added fluorine atom in amorphous Ta₅₀Si₂₀N₃₀, in one cell, at the most stable site, with nearby atoms Ta 2.07, Si 2.48, Ta 2.63 Å away by r²SCAN (remark: a learned potential made the glass) => ω_min of the three F vibrational modes in the frozen-host approximation 152 1/cm, F vibrational frequency (host atoms fixed, middle of three modes) 217 1/cm, fluorine vibrational wavenumber in the fixed host (highest of three modes) 405 1/cm